Simulation summary

Calculations on a neutral germanium vacancy (V<sub>Ge</sub>) (10-fold site) in rhombohedral PdNi<sub>2</sub>Ge<sub>4</sub> (space group R-3m) (28-atom simulation cell, with respect to the elemental phases) with GGA-PBEsol yield a defect formation energy of 1.3 eV.

With r2SCAN-L, we obtain for a neutral Ru interstitial in Ru3Pd2Ni3Ge8 (space group Pm) (32-atom cell, from the pure elements) (remark: doubtful: it includes the strain energy of another functional's geometry) a defect formation energy of 3.0 eV.

With HSE, we obtain for a neutral magnesium vacancy (V<sub>Mg</sub>) in cubic MgCo (space group Fd-3m) (24-atom supercell, Co-rich conditions) (remark: doubtful: it includes the strain energy of another functional's geometry) a defect formation energy of 0.9 eV.

Calculations on a neutral strontium self-interstitial (Sr<sub>i</sub>) in tetragonal SrGa<sub>6</sub> (space group P4/mmm) (28-atom supercell, Sr-rich conditions) with BEEF-vdW (remark: doubtful: it includes the strain energy of another functional's geometry) yield a defect formation energy of 3.8 eV.

With HSE, we obtain for a neutral iron self-interstitial (Fe<sub>i</sub>) in orthorhombic FeSb<sub>4</sub> (space group C222<sub>1</sub>) (30-atom supercell, Fe-rich conditions) a defect formation energy of 2.9 eV.

Calculations on a neutral Sc vacancy (site 4 of 5) in YSc5InN7 (space group R3m) (42-atom cell, from the pure elements) with GGA-PBEsol (remark: doubtful) yield a defect formation energy of 9.7 eV.

Calculations on a neutral tellurium vacancy (V<sub>Te</sub>) (site 1 of 2) in rhombohedral Y<sub>8</sub>SbAs<sub>3</sub>Te<sub>4</sub> (space group R-3m) (32-atom simulation cell, with respect to the elemental phases) with GGA-PBEsol yield a defect formation energy of 3.5 eV.

Calculations on a neutral O interstitial in MgNb2O6 (space group P21/c) (36-atom cell, from the pure elements) with HSE (remark: doubtful: it includes the strain energy of another functional's geometry) yield a defect formation energy of 1.8 eV.

With r2SCAN+D3(BJ), we obtain for a neutral strontium-on-lithium antisite defect (Sr<sub>Li</sub>) in trigonal ordered LiBa<sub>0.5</sub>Sr<sub>0.5</sub>Sb (space group P-3m1) (24-atom simulation cell, with respect to the elemental phases) (remark: doubtful: it includes the strain energy of another functional's geometry) a defect formation energy of 1.3 eV.

Calculations on a neutral interstitial carbon atom (C<sub>i</sub>) in hexagonal Mg<sub>6</sub>In<sub>2</sub>Ga (space group P-62m) (27-atom simulation cell, with respect to the elemental phases) with PET-OMAD-S (machine-learned potential) yield a defect formation energy of 1.9 eV.

Calculations on a neutral bismuth vacancy (V<sub>Bi</sub>) in cubic Ti<sub>6</sub>PdBi (space group Pm-3) (32-atom simulation cell, with respect to the elemental phases) with r2SCAN+SOC (remark: doubtful: it includes the strain energy of another functional's geometry) yield a defect formation energy of 3.5 eV.

With HSE, we obtain for a neutral gold-on-vanadium antisite defect (Au<sub>V</sub>) in tetragonal VAu<sub>6</sub>Ag (space group P4/mmm) (32-atom simulation cell, with respect to the elemental phases) (remark: doubtful: it includes the strain energy of another functional's geometry) a defect formation energy of 0.0 eV.

With r²SCAN, we obtain for a neutral nitrogen vacancy (V<sub>N</sub>) in trigonal Ta<sub>4</sub>Al<sub>2</sub>CN (space group P-3m1) (32-atom simulation cell, with respect to the elemental phases) a defect formation energy of 2.1 eV.

With r2SCAN+rVV10, we obtain for a neutral nitrogen vacancy (V<sub>N</sub>) (next to 5 Sc and 1 Y) in monoclinic Y<sub>2</sub>Sc<sub>4</sub>InN<sub>7</sub> (space group C2/m) (42-atom simulation cell, with respect to the elemental phases) a defect formation energy of 4.2 eV.

With SevenNet-l3i5 (machine-learned potential), we obtain for a neutral Si vacancy (site 2 of 2) in LuSi2TaO8 (space group I-4m2) (36-atom cell, from the pure elements) a defect formation energy of 11.8 eV.

With r²SCAN, we obtain for a neutral Mg vacancy (site 2 of 2) in Mg3Cd3Zn2Se8 (space group P-4) (32-atom cell, from the pure elements) a defect formation energy of 5.3 eV.

Calculations on a neutral Cu vacancy in Ba2UCu2S5 (space group C2/m) (30-atom cell, from the pure elements) with HSE (remark: doubtful: it includes the strain energy of another functional's geometry) yield a defect formation energy of 1.1 eV.

With TM, we obtain for a neutral interstitial fluorine atom (F<sub>i</sub>) in monoclinic ordered Sn<sub>0.125</sub>Si<sub>0.875</sub> (space group P2<sub>1</sub>/m) (32-atom supercell, Si-rich conditions) (remark: doubtful: it includes the strain energy of another functional's geometry) a defect formation energy of -2.6 eV.

Calculations on a neutral rhodium vacancy (V<sub>Rh</sub>) (site 2 of 3) in tetragonal La<sub>2</sub>MnRh<sub>4</sub>Ge<sub>3</sub> (space group P-4m2) (30-atom simulation cell, with respect to the elemental phases) with HSE (remark: not the ground state; doubtful: it includes the strain energy of another functional's geometry) yield a defect formation energy of 2.5 eV.

With HSE, we obtain for a neutral zirconium vacancy (V<sub>Zr</sub>) (next to 12 Zr) in hexagonal YZr<sub>11</sub> (space group P6/mmm) (36-atom supercell, Zr-rich conditions) (remark: doubtful: it includes the strain energy of another functional's geometry) a defect formation energy of 1.2 eV.

With optB88-vdW, we obtain for a neutral phosphorus vacancy (V<sub>P</sub>) (9-fold site) in hexagonal ScNi<sub>6</sub>P<sub>4</sub> (space group P-6m2) (33-atom simulation cell, with respect to the elemental phases) (remark: doubtful: it includes the strain energy of another functional's geometry) a defect formation energy of 1.8 eV.

Calculations on a neutral silver vacancy (V<sub>Ag</sub>) in tetragonal AgCu<sub>2</sub>Al (space group P4mm) (32-atom simulation cell, with respect to the elemental phases) with PET-MAD-S 1.6 (machine-learned potential) yield a defect formation energy of 0.9 eV.

Calculations on a neutral selenium vacancy (V<sub>Se</sub>) (site 5 of 7) in monoclinic ordered Cd<sub>0.5</sub>Zn<sub>0.5</sub>Se<sub>0.875</sub>Te<sub>0.125</sub> (space group Pm) (32-atom simulation cell, with respect to the elemental phases) with HSE yield a defect formation energy of 3.0 eV.

With r2SCAN+rVV10, we obtain for a neutral La vacancy in La2Ni3P4 (space group P-4m2) (36-atom cell, from the pure elements) a defect formation energy of 5.3 eV.

With rev-vdW-DF2, we obtain for a neutral Al vacancy in Ga2Al2PAs3 (space group Fmm2) (40-atom cell, from the pure elements) (remark: doubtful: it includes the strain energy of another functional's geometry) a defect formation energy of 4.0 eV.

With HSE, we obtain for a neutral interstitial hydrogen atom (H<sub>i</sub>) in tetragonal Li<sub>2</sub>PtF<sub>6</sub> (space group P4<sub>2</sub>/mnm) (36-atom simulation cell, with respect to the elemental phases) (remark: doubtful: it includes the strain energy of another functional's geometry) a defect formation energy of 0.9 eV.

Calculations on a neutral germanium vacancy (V<sub>Ge</sub>) (site 4 of 9) in triclinic Sn<sub>3</sub>Ge<sub>9</sub>Si<sub>2</sub> (space group P1) (28-atom simulation cell, with respect to the elemental phases) with r²SCAN yield a defect formation energy of 2.3 eV.

With r2SCAN+SOC, we obtain for a neutral nitrogen vacancy (V<sub>N</sub>) (next to 3 Mo and 3 Ti) in trigonal HfTi<sub>2</sub>MoN<sub>4</sub> (space group P-3m1) (32-atom simulation cell, with respect to the elemental phases) a defect formation energy of 3.3 eV.

With r²SCAN, we obtain for a neutral Ca vacancy in CaLaNi4In2 (space group Pmm2) (32-atom cell, from the pure elements) a defect formation energy of 2.7 eV.

Calculations on a neutral vanadium vacancy (Vac<sub>V</sub>) in orthorhombic TaVB<sub>3</sub> (space group Cmcm) (50-atom simulation cell, with respect to the elemental phases) with HSE (remark: doubtful: it includes the strain energy of another functional's geometry) yield a defect formation energy of 4.0 eV.

Calculations on a neutral palladium-on-gold antisite defect (Pd<sub>Au</sub>) (next to 4 Al, 8 Au and 1 Pd) in monoclinic PdAu<sub>3</sub>Al (space group C2/m) (30-atom simulation cell, with respect to the elemental phases) with r2SCAN+SOC (remark: doubtful: it includes the strain energy of another functional's geometry) yield a defect formation energy of -0.7 eV.

With GAM, we obtain for a neutral oxygen vacancy (Vac<sub>O</sub>) in rhombohedral TiVO<sub>3</sub> (space group R3c) (40-atom simulation cell, with respect to the elemental phases) (remark: doubtful: it includes the strain energy of another functional's geometry) a defect formation energy of 5.0 eV.